Simulation summary

* Eu₃BN₃ in P4/mmm: r2SCAN volume 15.9 Å³ per atom
* Mn₃CuKS₄ in Cmme: r2SCAN formation energy -0.88 eV per atom